When 3C-SiC (F-43m) with In on 3.7% of the C sites (1.8×10²¹ cm⁻³) (periodic array of neutral dopants, at the undoped r2SCAN lattice, no spin-orbit coupling) is calculated with HSE06 on r2SCAN geometries (remark: not checked against measurements; unreliable, as the coarse k-mesh may polarize the carriers falsely; dopant states pin the Fermi level, so the carrier count is an estimate), the exchange splitting of the valence band maximum (minority minus majority spin) is 0.021 eV and the minority-minus-majority spin splitting of the conduction band minimum (CBM) is 0.131 eV.